Calculations on a surface Mo atom (bonded to 10 Mo, and to O of the adsorbate; 0.1 Å above the adsorbate-free surface's top heavy atom) beside the adsorbed product of the step CoCp(CO)2 → Co(C5H5)(CO)* + CO* on pristine Mo(110) (θ = 0.89 nm⁻²) with r²SCAN ΔSCF on r²SCAN+rVV10 geometries (remark: its lab check passed, but had no case like this; the product may have lower forms) yield a Mo 3d5/2 core-level binding energy relative to E$_{F}$ (calibrated against one experimental peak) of 227.87 eV, an E$_{B}$(Mo 3d5/2) − E$_{B}$(substrate Mo 3d5/2) of -0.03 eV, a Mo 3d5/2 initial-state shift vs. the substrate line of 0.14 eV and a screening component of the substrate-referenced molybdenum 3d5/2 binding-energy shift of -0.17 eV.
Calculations on the reaction HfCl3* + F* → HfFCl3(g) at the added Hf atom (originally bonded to 6 F) on HfF$_{4}$(100) with a single HfF$_{4}$ unit added (cell area 1.52 nm²) with HSE06-D3(BJ)//r²SCAN+rVV10 (remark: not checked against measurements) yield an E$_{des}$ of the etch product of 1.57 eV.
Calculations on O on C's site in 4H-SiC [P63mc] (4H polytype, hexagonal (h) C site, neutral, O relaxed off the site) with PBEsol (remark: from a small supercell, whose images affect the defect strongly) yield an on-site spring constant k$_{min}$ of oxygen in the most compliant direction of 5.6 eV/Å², an on-site force constant of O along the intermediate principal axis of 11.6 eV/Å² and an on-site force constant of O along the stiffest direction of 19.1 eV/Å².
Calculations on an isolated Mo adatom on W(110) with r²SCAN+rVV10 yield a shortest adatom–W bond length at the global-minimum site of 2.44 Å, a perpendicular height over the clean surface's highest atom, in the most favorable site of 1.84 Å, a Bader charge in the most favourable adsorption site of -0.10 e and a size of the adatom's Hirshfeld spin moment at its lowest-energy binding site of 0.00 μB.
With HSE06-D3(BJ)//r²SCAN+rVV10, we obtain for the reaction [C4H10O3P]* + Ru(chd)(CO)3 → [C4H10O3P]Ru(chd)(CO)2* + CO (Ru(chd)(CO)3 = tricarbonyl(1,3-cyclohexadiene)ruthenium) at a full inhibitor layer of butylphosphonic acid (bound by BuPO3H2 + OH* → PC4H10O3* + H2O; 0.7 per nm²) on methylated amorphous SiO$_{2}$ with 2.8 Si-CH$_{3}$/nm² and 1.4 OH/nm² (model of SiOCH) (supercell area of 1.45 nm²) (remark: not checked against measurements; one patch of a glass that a learned potential made; the slab may have a lower form) a reaction energy from the separated reactants to the adsorbed products of 0.72 eV and a reaction energy from the separated reactants to the separated products of 0.93 eV.
With r2SCAN, we obtain for one excess Rb atom in hydrogenated a-SiCN at 39 at.% H (+1 charge state, average over supercells) (remark: the glass is a bond-switching model) a Q$_{Bader}$(Rb) at the saddle point of the migration path of 0.89 e, a N↑ − N↓ at the saddle point of migration of 0 μB, a shortest interatomic distance to Rb at the migration transition state of 2.49 Å and a host strain energy at the saddle point of the hop of 0.40 eV.
With r2SCAN, we obtain for an O atom (bonded to 1 In, 2 Ga and 1 Zn at 1.89 to 2.45 Å) in amorphous multicomponent oxide with In, Ga and Zn cations in a mole ratio of 4:2:3 (melt-quench model no. 2, without defects) (remark: such values missed their lab check; a learned potential made the glass; the sign means little, as η is near 1) a ¹⁷O NMR quadrupolar coupling parameter C_Q of -1.79 MHz and an EFG asymmetry parameter η of 0.97.
Calculations on O⁺ fragment ion production via e⁻ + CrO$_{2}$Cl$_{2}$ → CrOCl$_{2}$ + O⁺ + 2e⁻ in the gas phase with B2GP-PLYP-D3(BJ)//ωB97X-D3(BJ) (remark: not checked against measurements; the double hybrid and the other functionals disagree; spin-contaminated) yield a thermochemical reaction threshold ΔE(0 K) of 19.63 eV.
With HSE06, we obtain for a Cu$_\text{Si}$ center in sinoite (disilicon dinitride oxide) (charge +1, spin 2, about C1 symmetry, nucleus: Cu with 1 O at 1.78 Å and 3 N at 1.85 to 1.97 Å, part of the defect and with the most spin) (remark: transition-metal guests' couplings missed their lab check; the orbital term is left out, and may be large) a ⁶³Cu anisotropic hyperfine constant b (A∥ = a + 2b) of -43.9 MHz.
With RPBE//rev-vdW-DF2, we obtain for adsorbed MoO$_{2}$Cl on tetragonal MoSi$_{2}$(112) (Si termination, 12.1 O/nm² preadsorbed) (A = 1.24 nm²) (remark: the same calculation in rev-vdW-DF2 missed its lab check on clean surfaces; the surface itself rearranges; the layer rearranges into a higher form than its reference, and a lower one may exist; the layer has a lower arrangement that the search missed; may include a further rebuilding of the surface) a surface binding energy of the adsorbate, E$_{b}$ (negative if bound) of -0.32 eV and a ΔE$_{ads}$ relative to the clean surface (positive = weaker adsorption) of 3.22 eV.
Calculations on Hf migration by the interstitial mechanism in CuAu-I ordered InGaAs2 [P-4m2] (an ordered alloy, path: the lowest for long-range travel within one plane, charge +2) with HSE06 (remark: a rival form or path lies close; not checked against measurements) yield an activation volume for migration (positive when the barrier increases with pressure) of -8.0 Å^3, a rate of change of the diffusion barrier with equibiaxial tensile strain in the (001) plane of 56 meV/%, a lowest slope of migration energy versus tensile strain among orientations, uniaxial stress along [100] (tetragonal axes) of 14 meV/% and a largest (most positive) strain coefficient of the migration barrier over all orientations, uniaxial tension along tetragonal [100] of 41 meV/%.
Calculations on the first transition state in the aqueous cleavage of the Si-O bond of SiH(OH)2-OSiH3 (a cluster model of hydrogen silsesquioxane) by HF2⁻ (3 further explicit waters, etchant at 1 mol/L, associative path; at this point: Si-F forms) with ωB97M-V/SMD//B3LYP-D4 yield a Si(central)–O(leaving) Wiberg index of 0.62, a net atomic charge of the silicon centre from intrinsic atomic orbitals of 1.65 e, a partial charge on the leaving oxygen from intrinsic atomic orbital analysis of -1.04 e and a Si-F Wiberg bond order (forming bond) of 0.24.
With transition-state theory with Eckart tunneling on PBE0-D3(BJ)//ωB97X-D3(BJ), we obtain for the gas-phase exchange reaction of platinum acetylacetonate, Pt(acac)2, with AlH$_{3}$ yielding PtH(acac) and AlH$_{2}$(acac) (acac: acetylacetonate) (remark: not checked against measurements; a far lower saddle may exist; overstated, as the saddle lies below the reactants) a log10 k$_{HPL}$ at 100 °C (k in cm³/molecule/s) of -10.7, a log10 k$_{HPL}$ at 200 °C (k in cm³/molecule/s) of -11.2, a log10 k$_{HPL}$ at 300 °C (k in cm³/molecule/s) of -11.5 and a log10 k$_{HPL}$ at 400 °C (k in cm³/molecule/s) of -11.7.
Calculations on the aqueous cleavage of the Ge-Ge bond of GeH(GeH3)F-GeH3 (a cluster model of germanium) by HF2⁻ (3 further explicit waters, etchant at 1 mol/L, associative path) with PBE0-D3(BJ)/SMD//B3LYP-D4 (remark: this method missed its lab check; no saddle was found, so a constrained structure stands in for it) yield a G$_{rel}$ of the 1st TS (forming Ge–F bond, 25 °C, zero at separated reactants) of 43.4 kJ/mol and a ΔG$_{TS2}$ (Ge-Ge breaking, T = 25 °C, relative to the free reactants) of 139.5 kJ/mol.
Calculations on the initial uptake of MoCl5 after the inhibitor butylphosphonic acid (100 Pa; a layer with a one-molecule gap in each cell wherever it stays) on pair of bare Ru(0001) and, as its reference, amorphous SiO$_{2}$ with 4.1 OH/nm² (P$_{prec}$ = 10 Pa) with transition-state theory on r²SCAN+rVV10 (no better than guessing on published processes) (remark: this method missed its lab check on sticking probabilities; first steps on ideal surfaces, not a film's selectivity; one patch of a glass that a learned potential made; the slab has a lower form; this approach missed its lab check on selectivity) yield a log10 of the ratio of the uptake rate on Ru(0001) to that on SiO$_{2}$ at 250 °C of 0.9.
With r2SCAN, we obtain for an O atom (bonded to 1 In and 3 Ga; 3.44 Å from the defect) at interstitial H (charge -1; as a hydroxyl; nearest metals Ga at 2.3 Å, Ga at 2.4 Å, Ga at 2.7 Å, Zn at 2.7 Å and Zn at 2.7 Å) in amorphous InGaZnO$_{4}$ (remark: not checked against measurements; a learned potential made the glass; the structure isn't a minimum in HSE06; it may ionize in a larger cell; metals trap two of the electrons, and in HSE06 such forms are almost never as stable as charge +1; includes a lasting rearrangement of the glass; without the cell's charged background, about 0.2 eV higher per unit of positive charge; with the core hole its sign may differ) an initial-state O 1s core-level binding energy shift relative to the O average in the defect-free film of 0.44 eV and an O 1s binding energy shift without final-state effects, relative to the same atom in the absence of the defect of -0.01 eV.
With scalar-relativistic Hartree-Fock, we obtain for the isolated neutral C–Os diatomic system (energy: CM frame, scattering: classical, potential: repulsive part, state: lowest found) (remark: not checked against measurements) a σ$_{m}$ at 100 eV of 2.59 Å², a σ$_{m}$ at 300 eV of 1.60 Å², a σ$_{m}$ at 1000 eV of 0.803 Å² and a σ$_{m}$ at 3000 eV of 0.377 Å².
With r2SCAN, we obtain for H diffusing along the Σ11 (113)[1$\bar{1}$0] STGB of fcc Al (remark: this method missed its lab check) a [1$\bar{1}$0] diffusion activation energy, migration plus any defect formation of 0.20 eV, a [33$\bar{2}$] diffusion activation energy, migration plus any defect formation of 0.34 eV, an activation energy difference relative to bulk diffusion, along the easiest direction of -0.01 eV and a difference between grain-boundary and bulk activation energies plus segregation energy (lowest-barrier direction) of -0.26 eV.
Calculations on a Zn atom (bonded to 6 O at 1.98 to 2.43 Å) in amorphous In-Ga-Zn oxide (In:Ga:Zn = 5:1:3) (defect-free, quenched sample 1) with HSE06 on r²SCAN geometries (remark: such values missed their lab check; a learned potential made the glass) yield a ⁶⁷Zn C_Q of -7.1 MHz.
With PBE0-D3(BJ), we obtain for gaseous Al(C2H5)2Cl a permanent electric dipole moment of 2.15 D, an E$_{HOMO}$ of -7.33 eV, a computed HOMO/LUMO gap, ΔE(H-L) of 6.65 eV, an E$_{ZPE}$ of 343.1 kJ/mol and a S$_{m}$° (T = 298 K) of 403 J/(mol K).
Calculations on acid-promoted hydrolysis of the Si–C linkage in SiF$_{3}$–CH$_{2}$SiH$_{3}$ (model compound for SiC or SiCO) with aqueous H$_{3}$O⁺ (1 M etchant, 3 more waters treated explicitly, associative channel) with ωB97M-V/SMD//B3LYP-D4 (remark: this method missed its lab check; probably too high, as the hydronium must stay beside the bond) yield a ΔG of the reactant complex vs. separated reactants (25 °C) of 38.1 kJ/mol, a ΔG(separated reactants → intermediate adduct) at 25 °C of 65.2 kJ/mol, a Gibbs energy of the second transition state relative to the separated reactants (Si-O forms, Si-C breaks and 3 H transfers, 25 °C) of 182.1 kJ/mol and a G(product complex) − G(separated reactants) at 25 °C of -22.4 kJ/mol.
With PBE0-D3(BJ)/SMD//B3LYP-D4, we obtain for Si–Si bond breaking by H$_{3}$PO$_{4}$ attack on SiH(SiH$_{3}$)(OH)-SiH$_{3}$ in water (cluster model for Si) (direct reaction in 1 M etchant without forming an adduct, 3 extra explicit solvent waters) (remark: this method missed its lab check) a largest free energy barrier at 25 °C measured from the reactants or any preceding minimum of 106.0 kJ/mol and a log10 of the pseudo-first-order Eyring rate constant per bond in s⁻¹ at 25 °C and 1 mol/L etchant of -5.8.
Calculations on monoclinic niobium tetrachloride [C2/m] with r²SCAN+rVV10//rev-vdW-DF2 (remark: not checked against measurements) yield a harmonic formation enthalpy at 298 K relative to solid Nb and gaseous Cl$_{2}$ at 1 bar of -1.601 eV atom⁻¹.
With HSE06 on r²SCAN geometries, we obtain for an O atom (bonded to 2 In and 1 Ga; 3.20 Å from the defect) at an O vacancy (charge +2; the missing O was bonded to 2 In and 1 Ga; nearest metals In at 2.3 Å, Ga at 2.4 Å, In at 2.4 Å, In at 2.7 Å and Ga at 3.5 Å) in amorphous multicomponent oxide with In, Ga and Zn cations in a mole ratio of 2:1:1 (remark: such values missed their lab check; a learned potential made the glass; includes a lasting rearrangement of the glass) a ¹⁷O NMR quadrupolar coupling parameter C_Q of 6.34 MHz.